DFT results

| compound | space group | system | functional | remark | result |
|---|---|---|---|---|---|
| bare Mo(110) | - | C atom (bonded to 2 H, O and C) of intact adsorbed BuOH, coverage 0.89 per nm² | r²SCAN on r²SCAN+rVV10 geometries | - | Q_Bader of C (ground state) 0.44 e; atoms-in-molecules (AIM) charge on C with the core vacancy present and its charge counted -0.65 e; increase in the adsorbate's Bader electron population with the core hole (an overestimate of the charge transfer) 0.46 |
| tetragonal LaCoGe3 | I4mm, tetragonal | r²SCAN geometry | LAK + Boltzmann transport with a constant mean free path | the same calculation in r2SCAN missed its lab check | ordinary RH (B ∥ a, B → 0, 295 K) 0.419 ×10⁻¹⁰ m³/C; 295 K low-field ordinary Hall coefficient (B along c, electrons negative, holes positive) 1.04 ×10⁻¹⁰ m³/C; ordinary Hall effect (OHE) coefficient averaged over orientations at 295 K (weak field, negative for electrons) 0.626 ×10⁻¹⁰ m³/C |
| clean (110) surface of tungsten | - | reaction Mo(NtBu)2(NMe2)2 → Mo(NtBu)2(NMe2)* + NMe2* (Mo(NtBu)2(NMe2)2 = bis(tert-butylimido)bis(dimethylamido)molybdenum) at a full inhibitor layer of (dimethylamino)trimethylsilane (bound by SiMe3(NMe2) → SiC5H14N* + ½ H2; 2.0 per nm²), less one molecule per cell,, simulation cell cross-section 1.48 nm² | optB88-vdW//r²SCAN+rVV10 | not checked against measurements; the inhibitors move aside, over an unknown barrier | ΔE_rxn (separated reactants → adsorbed products) -3.14 eV |
| low quartz (SiO2) | - | C atom occupying an O lattice site neighboring a Ge atom occupying a Si lattice site (C_O–Ge_Si), charge -1, spin 1/2, about C1 symmetry, nucleus: O with 2 Si at 1.60 to 1.65 Å, 2.81 Å from the atom with the most spin | r²SCAN on HSE06 geometries | in a test radical the isotropic part was over 25% off the all-electron value | ¹⁷O A_iso -9.03 MHz; axial component of the ¹⁷O hyperfine tensor, (A∥ − A_iso)/2 -5.63 MHz |
| HfF4(100) | - | ligand transfer F* + SiCl(CH3)3 → Cl* + SiF(CH3)3, which hands Cl to a top Hf atom (originally bonded to 6 F), 1.52 nm² cell | transition-state theory on ωB97M-V//r²SCAN+rVV10 | r2SCAN+rVV10 missed its lab check on barriers | common logarithm of the elementary-step rate constant in s⁻¹ at 150 °C, referenced to the adsorbed state 0.8; common logarithm of the elementary-step rate constant in s⁻¹ at 250 °C, referenced to the adsorbed state 3.1; common logarithm of the elementary-step rate constant in s⁻¹ at 350 °C, referenced to the adsorbed state 4.6 |
| surface reaction CHC(O)CHCO_ads → CC(O)CHCO_ads + H_ads on single-crystal Ru(10-11) | - | - | harmonic transition-state theory on optB88-vdW//rev-vdW-DF2 | the same calculation in rev-vdW-DF2 missed its lab check on barriers | log10(k1/s⁻¹), forward step, T = 200 °C 8.2; log10(k1/s⁻¹), forward step, T = 300 °C 9.1; log10(k1/s⁻¹), forward step, T = 400 °C 9.8; base-10 logarithm of the per-site reverse rate constant in s⁻¹ at 300 °C and unit coverages 5.7 |
| fluorine substituting for oxygen in amorphous indium gallium zinc oxide (In:Ga:Zn = 4:2:3) | - | charge state +1, fluoride ion, bond lengths F–Ga 1.93 Å, F–Zn 2.13 and 2.15 Å | r2SCAN | a learned potential made the glass | highest harmonic vibrational frequency of the defect atoms (host fixed) 377 1/cm; net charge on that F (Bader partitioning) -0.79 e |
| a single Au adatom on bare TiN(111), ending in Ti | - | - | rev-vdW-DF2 | the program warned about an electronic state | d(ad–Ti), shortest, most stable site 2.66 Å; height h at the preferred adsorption site, above the top atom of the clean surface 2.01 Å; Bader charge in the ground-state adsorption site -0.86 e; magnitude of the adatom's Hirshfeld magnetic moment (spin only) at the lowest-energy site 0.10 μ_B |
| antipolar orthorhombic (Pbca) Hf0.5Zr0.5O2 co-doped with 3.12 cat.% Ga and 3.12 cat.% Ta | - | fully relaxed Hf15Zr15GaTaO64 supercell, one special quasi-random structure | r²SCAN+rVV10 | not checked against measurements | shortest edge length of the pseudo-cubic unit cell 5.002 Å; intermediate pseudo-cubic cell parameter 5.056 Å; long-axis lattice parameter of the pseudocubic cell 5.224 Å |
| NH2/H-terminated AlN(10-10) (one NH2 on each top-layer Al, one H on each top-layer N) | - | Al atom (in C4H10AlO; bonded to O and C, and to 2 N of the surface) of the adsorbed product of the step N-H* + AlMe2(OiPr) → N-AlMe(OiPr)* + CH4, 1.08 nm⁻² coverage | HSE06 ΔSCF on r²SCAN+rVV10 geometries | not checked against measurements; the product may have lower forms | EB(Al 2p3/2) − EB(Al 2p3/2 of gaseous AlMe2(OiPr), site bonded to O and 2 C) -1.90 eV |
| AlH2(iPr-amd) adsorbed on Al/Ni-terminated NiAl(110) | - | iPr-amd: N,N'-diisopropylacetamidinate | rev-vdW-DF2 | - | largest C-N bond length inside the adsorbate 1.46 Å; r(Al–H) within the adsorbate 1.89 Å |
| 3-layer stack of H-MoTe2 in AbA BcB CaC stacking | - | planes listed from the bottom, A/B/C for anions, doped via symmetric top and back gates, Fermi-Dirac smearing of 300 K, coordinates frozen, lower vacuum potential subtracted from upper, both extrapolated to halfway between the outermost atoms | rev-vdW-DF2 with spin-orbit coupling | the same calculation in r2SCAN+rVV10 missed its lab check | ΔV at ne = 3×10¹³ cm⁻² -47.0 mV |